compound; symmetry; functional; cell volume per atom [Å3/atom]
Ga2GeTe4; P2_1/m; r²SCAN+rVV10; 30.4
Ni3Cu3Te; C2/m; r2SCAN; 13.9